Computed values

DFT-r2SCAN gives CdBi₂O (space group #53) (wavelength: 633, thickness: 10) a b* value of -1, a chroma √(a*² + b*²) of 1, a solar absorptance of a flat surface of 27 %, a visible light transmittance of a film 10 nm thick of 19 %, a width of the photon-energy interval showing hyperbolic behaviour of 0.00 eV and a reflectance difference between polarizations at 633 nm of 10 points.
r²SCAN+rVV10 gives the (001) surface of Al2Ge7Se (space group I-4m2) a work function φ of 4.70 eV.
r²SCAN+rVV10 predicts that the (11-20) surface of Mg3VS4 (space group P63/mmc) has a VBM depth below vacuum of 4.15 eV.
DFT-r2SCAN predicts that Li₁₆Cu₃₂GaGe₃Si₁₂ (space group #229) has a shear modulus of 57 GPa and a modulus of elasticity of 147 GPa.
DFT-HSE06 gives chalcopyrite CuInSe2 (space group I-42d) (temperature: 300) a κ_L along c at 300 K (HSE06, phonon BTE) of 7.21 W/m·K. Experimentally, CuInSe2 (I-42d) has a thermal conductivity of 0.086 W/(cm K) (chalcopyrite).
DFT-r2SCAN gives B₂O₃NH₃ (space group #1) an atomic volume of 8.0 A^3/atom.
DFT-r2SCAN gives the (211) surface of Si27As4 (space group I-43m) (remark: may be polar) a γ_surf of 1.48 J/m².
r²SCAN+rVV10 gives Ba₃Bi₄ (space group #198) a bulk modulus B_0 of 25 GPa.